MS1 run on RbK2LaI6 (R3), neutral La-on-K antisite (site 2 of 2), 30-atom cell, from the pure elements (remark: doubtful: it includes the strain energy of another functional's geometry) finished: formation energy E_f = 1.72 eV
PET-OMat-S (machine-learned potential) run on ScRh3B (Pm-3m), neutral Rh vacancy, 35-atom cell, from the pure elements finished: formation energy E_f = 1.40 eV
r2SCAN+SOC run on tetragonal ordered In2.5Ga0.5S4 (I-4), neutral vacant S site (next to 1 Ga and 3 In), supercell size: 28 atoms, reference: pure elements (remark: doubtful: it includes the strain energy of another functional's geometry) finished: formation energy E_f = 1.63 eV
r2SCAN+D3(BJ) run on orthorhombic VCl2I (Amm2), neutral I self-interstitial, supercell size: 32 atoms, reference: pure elements finished: formation energy E_f = 1.45 eV
r2SCAN meta-GGA run on Ga4Al3N7 (Cm), neutral N vacancy (site 5 of 7), 28-atom cell, from the pure elements finished: formation energy E_f = 4.59 eV
DFT (PBEsol) run on AgZn4In (F-43m), neutral In vacancy, 24-atom cell, from the pure elements (remark: doubtful) finished: formation energy E_f = 0.07 eV
OFR2 run on tetragonal Sc2ZrGaN (P4/mmm), neutral N self-interstitial, supercell size: 40 atoms, reference: pure elements (remark: doubtful: it includes the strain energy of another functional's geometry) finished: formation energy E_f = -2.00 eV
DFT (PBEsol) run on Ba2In3Ga4Sn (P-4m2), neutral In-on-Ga antisite (site 3 of 3), 30-atom cell, from the pure elements finished: formation energy E_f = 0.16 eV